DFT results

When an isolated pair of neutral Si and Cu atoms (lowest electronic state found, relative to the separate atoms) is calculated with scalar-relativistic MP2 (remark: not checked against measurements), the interaction energy at a separation of 0.5 Å is 791.6 eV, the interaction energy at a separation of 0.6 Å is 460.1 eV, the interaction energy at a separation of 0.7 Å is 270.0 eV, the interaction energy at a separation of 0.8 Å is 154.2 eV, the interaction energy at a separation of 0.9 Å is 90.06 eV and the interaction energy at a separation of 1 Å is 54.23 eV.